DFT results

BaCaZnP₂ [#36]
functional: hybrid DFT (HSE06)
calculated energy gap: 1.26 eV

Sc₃IrGa₂Al₃, (101̄0)-oriented film, roughly 12 angstroms thick, using the ordered phase's crystallographic axes, outermost gallium atoms replaced by tin
functional: hybrid DFT (HSE06)
calculated energy gap: 0.00 eV

Sr₂NbN₃ [#15], (001) surface plane, 6.2 Å slab
functional: sX-LDA
calculated energy gap: 2.01 eV

ordered ZrTa₀.₅Nb₀.₅Ni₂Ge₄ [#107]
functional: HISS
calculated energy gap: 0.00 eV

Ru2CuAl3 [Pmma], (001) surface, 12.6 Å film
functional: r2SCAN+SOC
calculated energy gap: 0.00 eV

SrCa₂Ir [#63], (001) surface plane, 13.8 Å slab
functional: DFT (LDA)
calculated energy gap: 0.00 eV

Ta₄W₃Mo₄ [#12], (110) surface plane, 4.4 Å slab
functional: DFT (r2SCAN)
calculated energy gap: 0.00 eV

ordered PbS₀.₂Te₀.₈ [#12], (110) surface plane, 8.5 Å slab
functional: DFT-PBEsol
calculated energy gap: 0.86 eV

MgSc₄AgZn₂ [#166], (112̄0) surface plane, 9.6 Å slab
functional: HSEsol
calculated energy gap: 0.00 eV

CaMg₄Ag₂ [#136], (001) surface plane, 11.3 Å slab
functional: hybrid DFT (HSE06)
calculated energy gap: 0.00 eV

Ti₃IrO [#63], (110) surface plane, 5.7 Å slab
functional: HSE12s
calculated energy gap: 0.00 eV

ZrV₃Ni₈Ga₄ [#221]
functional: DFT (r2SCAN)
calculated energy gap: 0.00 eV

ScPd₄As₂ [#136], (001) surface plane, 4.0 Å slab
functional: hybrid DFT (HSE06)
calculated energy gap: 0.00 eV

Zr₃Mn₃Ge₂Si [#189], (101̄0) surface plane, 11.3 Å slab
functional: HSEsol
calculated energy gap: 0.00 eV

Pt6Cu5Sb, (001) film, about 12 Å thick (on the ordered crystal's own axes), with Au for the outermost Cu
functional: DFT (r2SCAN)
calculated energy gap: 0.00 eV

La₃Ni₇Cu₂ [#12]
functional: DFT-PBEsol
remark: doubtful: it relaxed to a cell whose proportions differ from the given one's by over 8%
calculated energy gap: 0.00 eV